## TiNb2MoN4 (P3m1)
PET-MAD-S 1.6 (machine-learned potential) results
remark: without LO-TO splitting
highest zone-center phonon frequency: 567 cm⁻¹

## Na2BaNCl (No. 123)
PET-OMat-S (machine-learned potential) results
remark: without LO-TO splitting
highest zone-center phonon frequency: 360 cm⁻¹